Formula & Space group & System & Functional & Remark & Result & lab value \\
\hline
LaAg3Sb2 & P-3m1 & Sb_{Ag}^× (6-fold site), 36-atom cell, chemical potentials of the pure elements & HSE06 & doubtful: it includes the strain energy of another functional's geometry & energy of formation 1.86 eV & - \\
Sc5Co4Pd & P4/mmm & (110) surface, 8.7 Å thin film & PBEsol & - & mean density of states in a window of roughly ±0.2 eV centred on E_F 0.895 states/eV per atom & - \\
Np2Pt2In & P4/mbm & - & vdW-DF2 & not the ground state & mean density of states in a window of roughly ±0.2 eV centred on E_F 1.460 states/eV per atom; spin polarisation in the vicinity of the Fermi level 59.08 %; largest on-site spin moment 3.550 Bohr magnetons & - \\
monoclinic silver(I) carbonate & - & Ir_{Ag}, x_Ir = 12.5% & r2SCAN & doubtful & largest on-site spin moment 1.059 Bohr magnetons & - \\
SnGeSiO6 & P312 & O_{i}^×, 27-atom supercell & TASK & - & calculated widest DOS gap near the Fermi level E_F 3.122 eV; calculated energy gap between occupied and unoccupied states 3.122 eV & - \\
ScMnFe4 & F-43m & Os_{Fe}, 1/16 substitution & LDA & - & mean density of states in a window of roughly ±0.4 eV centred on E_F 1.181 states/eV per atom; spin polarisation in the vicinity of the Fermi level 16.85 %; cell spin magnetic moment 38.65 Bohr magnetons; largest on-site spin moment 3.260 Bohr magnetons & - \\
ScSeCl & - & Cl_{Se}^× in a sheet, 36-atom supercell & r2SCAN+D3(BJ)-ATM & - & calculated widest DOS gap near the Fermi level E_F 1.872 eV; calculated energy gap between occupied and unoccupied states 0.000 eV & - \\
HfZrS3Se & C2/m & 2D slab, 1L & rVV10 & - & heat of formation -1.51 eV/atom & - \\
Ti2PtSi2 & P4/mbm & - & HSE06 & - & volume per atom 14.5 Å3/atom & - \\
VSe5 & Cmcm & 2D slab, 1L & MS-B86bl & - & magnetization M 0.17 μ_B/atom & - \\
Ti4AuZn & P4/mmm & W substituting for Ti (next to 8 Ti and 4 Zn), 1 in 16 & r2SCAN+SOC & - & energy of substitution 1.12 eV & - \\
RuIr3O8 & R-3 & Ru_{Ir}^×, 24-atom supercell & vdW-DF2 & - & mean density of states in a window of roughly ±0.4 eV centred on E_F 0.603 states/eV per atom & - \\
PrTiGe & P4/nmm & - & PBEsol+SOC & - & magnetization M 0.73 μ_B/atom & - \\
TaNi6Cu5 & P2/m & (001) surface, 12.2 Å film & r2SCAN & - & mean density of states in a window of roughly ±0.2 eV centred on E_F 0.582 states/eV per atom & - \\
TaNbO5 & Cc & V_{O}^× (site 5 of 5), 28-atom supercell & HSE06 & - & calculated energy gap between occupied and unoccupied states 1.368 eV; largest on-site spin moment 0.455 Bohr magnetons & - \\
IrNi4Zn5 & P4/mmm & (110) surface, 8.3 Å thin film & PET-OMat-S (machine-learned potential) & - & surface energy γ 1.47 J/m² & - \\
La2Zr3Zn2 & R3m & (11-20) surface, 5.1 Å film & r2SCAN & - & WF 3.15 eV & - \\
PbCdSn2Se4 & P2/m & neutral Cd-on-Sn antisite (site 2 of 2), 32-atom cell, from the pure elements & HSE06 & doubtful: it includes the strain energy of another functional's geometry & energy of formation -0.58 eV & - \\
RuCu3Al4 & P4/mmm & V_{Cu}^× (site 2 of 3), 32-atom supercell & rev-vdW-DF2 & - & mean density of states in a window of roughly ±0.4 eV centred on E_F 0.343 states/eV per atom & - \\
tau-manganese aluminum & - & Sb_{Mn}, 1/16 substitution & r2SCAN & - & energy of substitution 2.30 eV & - \\
VRhAs & Pnma & (100) surface, 12.1 Å film & PET-OMat-S (machine-learned potential) & - & surface energy γ 1.49 J/m² & - \\
Ti5Ta & P-62m & (10-10) surface, 8.7 Å thin film & PBEsol & doubtful: the cells may differ in a second way, such as a distortion that only some of them made, so their differences needn't come from the stated change & WF 3.31 eV & - \\
ilmenite LN & - & Ge_{Li}, 1/8 substitution & HSE06 & - & calculated widest DOS gap near the Fermi level E_F 2.792 eV; calculated energy gap between occupied and unoccupied states 0.000 eV; cell spin magnetic moment 1 Bohr magnetons; largest on-site spin moment 0.096 Bohr magnetons & undoped LiNbO3 (R3c): band gap 4.0 eV (approximate value) \\
KAuBr3 & C2/m & (100) surface, 5.4 Å thin film & optB88-vdW & - & EA 4.93 eV & - \\